Simulation summary

When interstitial C (C$_{\mathrm{i}}$) diffusion in monoclinic hafnia (path: the lowest for long-range travel within one plane, charge -2) is calculated with r²SCAN (remark: a rival form or path lies close; not checked against measurements), the activation volume for migration (positive when the barrier increases with pressure) is 0.2 Å3, the slope of migration energy vs. tensile biaxial strain in the (001) plane is 104 meV/% and the dE_m/dε (uniaxial stress ∥ [100], tensile ε > 0) is 58 meV/%.
When interstitial W (W$_{\mathrm{i}}$) diffusion in ordered Hf$_{0.5}$Zr$_{0.5}$O$_{2}$ (Pc) (an ordered alloy, path: the lowest for long-range travel along one line, charge +2) is calculated with r²SCAN (remark: a rival form or path lies close; not checked against measurements), the activation volume for migration (positive when the barrier increases with pressure) is -3.6 Å3, the slope of migration energy vs. tensile biaxial strain in the (001) plane is 211 meV/% and the dE_m/dε (uniaxial stress ∥ [100], tensile ε > 0) is 5 meV/%.
When C-vacancy-assisted migration of C-site Si in C (carbon) (Fd-3m) (path: the lowest for long-range travel, charge -2) is calculated with GGA-PBEsol (remark: the same calculation in r2SCAN missed its lab check), the activation volume for migration (positive when the barrier increases with pressure) is 3.2 Å3, the lowest slope of migration energy vs. tensile biaxial strain in the (001) plane among hop orientations is -288 meV/%, the dE_m/dε for in-plane biaxial strain, (001) plane (ε > 0 in tension, max. over orientations) is -5 meV/%, the smallest signed change in migration barrier per unit tensile strain over all orientations, uniaxial stress along [110] is -288 meV/% and the upper limit over orientations of the slope of hopping barrier versus tensile strain, uniaxial loading along [110] is 282 meV/%.
We ran GGA-PBEsol on interstitial Hf (Hf$_{\mathrm{i}}$) diffusion in diamond cubic silicon (Fd-3m) (path: the lowest for long-range travel, charge +1) (remark: a change of spin could lower the barrier; the same calculation in r2SCAN missed its lab check) and found that its activation volume for migration (positive when the barrier increases with pressure) is 7.9 Å3, its slope of migration energy vs. tensile biaxial strain in the (001) plane is -56 meV/%, its smallest signed change in migration barrier per unit tensile strain over all orientations, uniaxial stress along [110] is -77 meV/% and its upper limit over orientations of the slope of hopping barrier versus tensile strain, uniaxial loading along [110] is 25 meV/%.
When Pd migration by the interstitial mechanism in 3C-SiC (F-43m) (path: the lowest for long-range travel, charge 0) is calculated with HSE (remark: a rival form or path lies close; not checked against measurements), the activation volume for migration (positive when the barrier increases with pressure) is 2.9 Å3, the lowest slope of migration energy vs. tensile biaxial strain in the (001) plane among hop orientations is -82 meV/%, the dE_m/dε for in-plane biaxial strain, (001) plane (ε > 0 in tension, max. over orientations) is -43 meV/%, the smallest signed change in migration barrier per unit tensile strain over all orientations, uniaxial stress along [110] is -171 meV/% and the upper limit over orientations of the slope of hopping barrier versus tensile strain, uniaxial loading along [110] is 84 meV/%.
When Ga-vacancy-assisted migration of Ga-site Zr in β-gallium(III) oxide (C2/m) (path: the lowest for long-range travel along one line, charge -2) is calculated with GGA-PBEsol (remark: depends on the cell's size; a rival form or path lies close; not checked against measurements), the activation volume for migration (positive when the barrier increases with pressure) is 0.7 Å3, the slope of migration energy vs. tensile biaxial strain in the (001) plane is 134 meV/% and the dE_m/dε (uniaxial stress ∥ [100], tensile ε > 0) is 96 meV/%.
When Ga-vacancy-assisted migration of Ga-site Y in zinc-blende gallium(III) arsenide (F-43m) (path: the lowest for long-range travel, charge -3) is calculated with HSE (remark: the same calculation in r2SCAN missed its lab check), the activation volume for migration (positive when the barrier increases with pressure) is 1.7 Å3, the lowest slope of migration energy vs. tensile biaxial strain in the (001) plane among hop orientations is -57 meV/%, the dE_m/dε for in-plane biaxial strain, (001) plane (ε > 0 in tension, max. over orientations) is 64 meV/%, the smallest signed change in migration barrier per unit tensile strain over all orientations, uniaxial stress along [110] is -37 meV/% and the upper limit over orientations of the slope of hopping barrier versus tensile strain, uniaxial loading along [110] is 77 meV/%.
We ran RPBE on Ru migration by the vacancy mechanism in Ta (Im-3m) (path: the lowest for long-range travel, on Ta's site, paired with a vacancy of Ta) (remark: the same calculation in PBEsol missed its lab check) and found that its activation volume for migration (positive when the barrier increases with pressure) is 2.0 Å3, its lowest slope of migration energy vs. tensile biaxial strain in the (110) plane among hop orientations is -34 meV/%, its dE_m/dε for in-plane biaxial strain, (110) plane (ε > 0 in tension, max. over orientations) is -12 meV/% and its dE_m/dε (uniaxial stress ∥ [100], tensile ε > 0) is -6 meV/%.
We ran GGA-PBEsol on O-vacancy-assisted migration of O-site Cl in monoclinic zirconium dioxide (path: the lowest for long-range travel within one plane, charge +3) (remark: a rival form or path lies close; not checked against measurements) and found that its activation volume for migration (positive when the barrier increases with pressure) is -7.6 Å3, its slope of migration energy vs. tensile biaxial strain in the (001) plane is -73 meV/% and its dE_m/dε (uniaxial stress ∥ [100], tensile ε > 0) is 64 meV/%.
We ran r²SCAN on O-vacancy-assisted migration of O-site N in corundum (aluminum oxide) (path: the lowest for long-range travel, charge -1) (remark: a rival form or path lies close; a doubtful electronic state; not checked against measurements) and found that its activation volume for migration (positive when the barrier increases with pressure) is 5.5 Å3, its slope of migration energy vs. tensile biaxial strain in the (001) plane is -191 meV/%, its smallest signed change in migration barrier per unit tensile strain over all orientations, uniaxial stress along [100] is -86 meV/% and its upper limit over orientations of the slope of hopping barrier versus tensile strain, uniaxial loading along [100] is -56 meV/%.
We ran r²SCAN on Ti-vacancy-assisted migration of Ti-site Pd in C54 titanium disilicide (path: the lowest for long-range travel) (remark: a rival form or path lies close; not checked against measurements) and found that its activation volume for migration (positive when the barrier increases with pressure) is 9.2 Å3, its slope of migration energy vs. tensile biaxial strain in the (001) plane is -139 meV/% and its dE_m/dε (uniaxial stress ∥ [100], tensile ε > 0) is -78 meV/%.
We ran r²SCAN on Al-vacancy-assisted migration of Al-site Sc in w-aluminum nitride (path: the lowest for long-range travel within one plane, charge -3) (remark: a rival form or path lies close; not checked against measurements) and found that its activation volume for migration (positive when the barrier increases with pressure) is -0.8 Å3, its slope of migration energy vs. tensile biaxial strain in the (001) plane is 175 meV/%, its smallest signed change in migration barrier per unit tensile strain over all orientations, uniaxial stress along [100] is 4 meV/% and its upper limit over orientations of the slope of hopping barrier versus tensile strain, uniaxial loading along [100] is 166 meV/%.